Computed values

HSE06 predicts that ordered RbTe₀.₅Se₀.₅S₂ in P1 has a calculated VBM–CBM gap of 2.1 eV.
HSE06 predicts that BaSr2TeSeS in P1 (1 + 1 superlattice) has a calculated VBM–CBM gap of 2.7 eV.
GW (G₀W₀@r²SCAN) predicts that ordered SrAgBiSe₁.₅S₁.₅ in P1̄ (2:2 superlattice) has a calculated VBM–CBM gap of 1.7 eV.
HSE06 predicts that α-cristobalite germanium oxide has a calculated VBM–CBM gap of 5.6 eV. Experimentally, GeO2 (amorphous) has an optical gap of 5.6 eV (absorption edge, fused glass).
HSE06+D3(BJ) gives ordered ZrSSe₀.₇₅Te₀.₂₅ in P3m1 a calculated VBM–CBM gap of 0.0 eV.
HSE06 gives a sheet of MnSeTe a calculated VBM–CBM gap of 0.0 eV.
HISS predicts that BaRh₃Pb₂ in P6/mmm has a calculated VBM–CBM gap of 0.0 eV.
r²SCAN+D3(BJ) predicts that LaZrScSi in Amm2 (1:1 superlattice) has a calculated VBM–CBM gap of 0.0 eV.
PBEsol+D3(BJ) gives ordered ZnS₀.₅Se₀.₅ in I4̄2d a calculated VBM–CBM gap of 1.5 eV.
HSE06 gives MgNb₂C in R3̄m a calculated VBM–CBM gap of 0.0 eV.
r2SCAN predicts that ZrTaV₂GeSi in P4mm (1:1 superlattice) has a calculated VBM–CBM gap of 0.0 eV.
LDA gives Hf₆PtPd in Pm3̄ a calculated VBM–CBM gap of 0.0 eV.